Simulation summary

pristine Ni(111), ordered monolayer of the amine C10H6F17N (R-NH2 → RNH2*, R = 1H,1H,2H,2H-perfluorodecyl), 2.4 molecules per square nanometre, with 1 in the computational cell by rev-vdW-DF2 (remark: not checked against measurements; uncertain by about 0.2 μB) -> adsorption-induced change in the spin magnetic moment of the ferromagnetic slab -0.2 μB per molecule